[SevenNet-0 (machine-learned potential)] Sn2GeSiO8 (#35): ΔHf = -1.8 eV/atom
[optB86b-vdW] Co4GeSn (P-6m2) (remark: doubtful: it includes the strain energy of another functional's geometry): ΔHf = 0.0 eV/atom
[DFT-PBE] CuAu-ordered CuInTe2 (#115): ΔHf = -0.3 eV/atom [expt.: CuInTe2 (I-42d): formation enthalpy = -107.1 kJ/mol]
[DFT (LDA)] CdMnTe2 (R3m) (remark: not the ground state): ΔHf = 0.1 eV/atom
[PET-OMat-S (machine-learned potential)] InSc5N6 (#155): ΔHf = -1.5 eV/atom
[DFT-PBEsol] ScBiMn2O6 (#146): ΔHf = -2.0 eV/atom
[DFT-PBEsol] Bi2CrNiO6 (P4mm): ΔHf = -1.3 eV/atom
[LAK] Hf4SSe7 (#8) (remark: doubtful: it includes the strain energy of another functional's geometry): ΔHf = -1.5 eV/atom